First-principles data

[DFT-HSE06] (10-10)-oriented FeGa3Mg2 surface (space group P6_3/mmc, No. 194), t_film = 4.5 Å (remark: doubtful): spin polarisation near the Fermi level = 18.48 %
[DFT-HSE06] (110)-oriented CoMn2Sn surface (space group F-43m, No. 216), t_film = 6.3 Å (remark: doubtful): spin polarisation near the Fermi level = 41.48 %
[DFT (LDA)] (110)-oriented FeZn2 surface (space group I4/mmm, No. 139), t_film = 3.6 Å (remark: doubtful): spin polarisation near the Fermi level = -3.34 %
[DFT-HSE06] PdPt6Ru (space group P4/mmm, No. 123), cobalt dopant on a palladium site, 1 of 4 replaced: spin polarisation near the Fermi level = -8.25 %, largest local spin magnetic moment μ_spin = 2.588 μB
[DFT-PBEsol] 6R-Se2Ta, chromium dopant on a tantalum site (site 1 of 2), 1 of 8 replaced: spin polarisation near the Fermi level = -1.63 %, cell spin magnetic moment = 2.629 μB, largest local spin magnetic moment μ_spin = 3.068 μB
[DFT-PBEsol] NdCoSb2 (space group P4/nmm), (100) surface, 4.3 Å film (remark: doubtful: the cells may be in different spin or electronic states, so their differences needn't come from the stated change): spin polarisation near the Fermi level = 79.47 %
[DFT-r2SCAN] FeIr3 (space group Pm-3m, No. 221), tin dopant on an iron site, 1 of 8 replaced: spin polarisation near the Fermi level = 20.31 %
[DFT-r2SCAN] rhombohedral LaNiO3, aluminum dopant on a nickel site, 1 of 8 replaced: spin polarisation near the Fermi level = 93.48 %, cell spin magnetic moment = 7 μB, largest local spin magnetic moment μ_spin = 1.197 μB
[DFT-HSE06] (100)-oriented Fe7Ir surface (space group I4/mmm, No. 139), t_film = 6.0 Å (remark: doubtful): spin polarisation near the Fermi level = -54.10 %
[DFT-HSE06] (110)-oriented Al4Fe5Si surface (space group P4/mmm, No. 123), t_film = 4.0 Å: spin polarisation near the Fermi level = 41.53 %, largest local spin magnetic moment μ_spin = 3.026 μB
[DFT-HSE06] Mn2SiTa (space group Fm-3m, No. 225), gallium dopant on a silicon site, 1 of 8 replaced: spin polarisation near the Fermi level = -99.85 %, cell spin magnetic moment = 9 μB
[DFT-r2SCAN] (110)-oriented AlCu2Mn Heusler alloy surface (space group Fm-3m, No. 225), t_film = 8.3 Å (remark: doubtful): spin polarisation near the Fermi level = -20.64 %
[DFT-r2SCAN] CaCuP2, (100) slab, thickness ≈ 10 Å, indices referred to the ordered cell, Y substituted for the outermost Ca: spin polarisation near the Fermi level = 13.87 %, largest local spin magnetic moment μ_spin = 0.068 μB
[DFT-HSE06] AgAu6V (space group P4/mmm, No. 123), neutral gold antisite on the vanadium site, periodic cell with 32 atoms: spin polarisation near the Fermi level = -2.13 %, cell spin magnetic moment = 3.065 μB
[DFT-PBEsol] (0001)-oriented Fe2O3 surface (space group R-3c, No. 167), t_film = 6.6 Å (remark: doubtful): spin polarisation near the Fermi level = -97.32 %
[r2SCAN+D3(BJ)-ATM] (110)-oriented Au3TiZn2 surface (space group P4/mmm, No. 123), t_film = 8.6 Å (remark: doubtful): spin polarisation near the Fermi level = 7.43 %